Computed values

With r²SCAN+rVV10, we obtain for the reaction Hf(NMe2)4 → C8H23HfN4* + H* (by C-H scission; Hf(NMe2)4 = tetrakis(dimethylamido)hafnium) at a full inhibitor layer of trichloro(propyl)silane (bound by Si(nPr)Cl3 → SiC3H7Cl2* + Cl*; 2.0 per nm²), less one molecule per cell, on bare Cu(111) (1.48 nm² cell) (remark: the inhibitors move aside, over an unknown barrier) a Bader charge of the reacting Cu atom at the transition state of 0.08 e, a Bader charge of the reacting C atom at the transition state of 0.56 e and a Bader charge of the reacting H atom at the transition state of -0.22 e.